ordered GaSe0.5S0.5 in P-6m2, No. 187, neutral Ga vacancy (V_{Ga}) (next to 1 Ga and 3 S), 32-atom cell by PBE+D3(BJ) (remark: doubtful: the moment doesn't fit the electron count, so bands are partly filled on this k-mesh) -> total spin magnetic moment of the cell 0.556 Bohr magnetons, maximum site-projected spin moment 0.036 Bohr magnetons
ordered GeS0.25Se0.5Te0.25 in Pm, No. 6, neutral antisite Te on the Se sublattice (Te_{Se}) (site 2 of 2), 32-atom cell, from the pure elements by PET-OMAD-S (machine-learned potential) (remark: doubtful: it includes the strain energy of another functional's geometry) -> formation energy E_f 0.3 eV
VMo3Te8 in Pm by LDA -> average DOS within approximately ±0.4 eV of the Fermi level 0.403 states/eV per atom
(11-20)-oriented Mn2P2Sr surface in P-3m1, No. 164, 7.5 Å film by r2SCAN -> average DOS within approximately ±0.2 eV of the Fermi level 0.576 states/eV per atom, degree of spin polarisation around EF 7.39 %, maximum site-projected spin moment 3.343 Bohr magnetons
WC-type NbN in P-6m2, (11-20) surface, 8.8 Å film by PBEsol -> average DOS within approximately ±0.2 eV of the Fermi level 0.527 states/eV per atom
(1 1 0)-oriented 3C-AlN surface, 7.8 Å film by LAK -> calculated electronic band gap 2.9 eV; vs measured: bulk AlN (zincblende, F-43m): band gap 5.34 eV
ordered Sn0.75Ge0.25S2 in P2/m, No. 10, two-dimensional crystal, 1 layer by PBE+D3(BJ) -> E_vac − E_CBM 5.4 eV
LaMg4Si3 in P4/mmm, No. 123, Ge incorporated on the Si sublattice (Ge_{Si}) (8-fold site), 1 in 12 by PBEsol -> cell length a 4.415 Å, unit-cell parameter c 8.637 Å, average distance from the impurity site to the 8 nearest atoms 2.727 Å, ΔV_atom/V_atom 0.208 %
(1 1 0)-oriented bcc Fe surface, 16.0 Å film by PBEsol -> average DOS within approximately ±0.2 eV of the Fermi level 1.048 states/eV per atom, degree of spin polarisation around EF 22.96 %, maximum site-projected spin moment 2.557 Bohr magnetons
CdHg2Se3 in P3m1, No. 156 by PBE+D4 -> calculated E_gap (HOMO-LUMO) 0.000 eV
cubic AlP by PET-MAD-S 1.6+D3(BJ) (machine-learned potential) -> polycrystalline longitudinal sound velocity 7.846 km s⁻¹, S-wave velocity of the polycrystalline material 4.503 km s⁻¹, Debye temperature from elastic wave velocities 546.4 K; vs measured: Debye temperature 687 K (300 K)
(1 0 1)-oriented CuO surface in P42/mmc, No. 131, 10.2 Å film by PBEsol (remark: doubtful: it includes the strain energy of another functional's geometry) -> E_surf 0.8 J/m²
(1 1 0)-oriented MgPb2SeTe2 surface in I4mm, No. 107, 9.4 Å film by HSE06@PBE -> calculated electronic band gap 1.2 eV
(0 1 0)-oriented Ca2SnZn surface in Amm2, No. 38, 6.5 Å film by PBE -> average DOS within approximately ±0.2 eV of the Fermi level 0.500 states/eV per atom
Fe3Mn in P4/mmm, No. 123 by PBE -> average DOS within approximately ±0.4 eV of the Fermi level 1.153 states/eV per atom, degree of spin polarisation around EF 46.42 %, maximum site-projected spin moment 2.083 Bohr magnetons
(1 0 1)-oriented Na2Zn surface in I4/mcm, No. 140, 11.2 Å film by PBE+D3(BJ) -> electron work function 2.8 eV
ordered In0.5Ga0.5S in P-6m2, No. 187, Mg incorporated on the In sublattice (Mg_{In}), 1 in 8 by LDA (remark: doubtful) -> total spin magnetic moment of the cell 0.275 Bohr magnetons, maximum site-projected spin moment 0.083 Bohr magnetons
FeNi3, film with its surfaces parallel to the (111) planes, about 8 Å thick by PBEsol -> cell length a 4.932 Å, average nearest-neighbor distance 2.417 Å, vertical distance between the top and bottom atoms 5.981 Å
InGa3As2Sb2 in P3m1, neutral Ga vacancy (site 2 of 3), under +1.6% of biaxial strain in the (0001) plane, 32-atom cell by PBE -> mean outward NN displacement Δr around the defect -0.256 Å, maximum host-atom displacement Δr_max 0.331 Å
Li5O5Ta in C2/m, No. 12, F incorporated on the O sublattice (F_{O}) (site 2 of 3), 20% F by PBE (remark: doubtful: the moment doesn't fit the electron count, so bands are partly filled on this k-mesh) -> total spin magnetic moment of the cell 0.773 Bohr magnetons, maximum site-projected spin moment 0.098 Bohr magnetons
AlCu in C2/m by PBE -> average DOS within approximately ±0.2 eV of the Fermi level 0.306 states/eV per atom, avg. Fermi velocity vF 9.656 10⁵ m/s
NbWMoSi6 in I4mm, neutral Si vacancy (next to 4 Mo, 5 Si and 1 W), 36-atom cell, from the pure elements by rSCAN (remark: doubtful: it includes the strain energy of another functional's geometry) -> formation energy E_f 3.1 eV
ZrPtSe4 in P-3m1, In substituting for Pt, 1 in 4 by PBE+D3(BJ) -> average DOS within approximately ±0.4 eV of the Fermi level 0.308 states/eV per atom
ordered RuGe0.25Si0.75 in R3, No. 146, neutral Ge vacancy (V_{Ge}), 32-atom cell, from the pure elements by PBEsol -> formation energy E_f 2.5 eV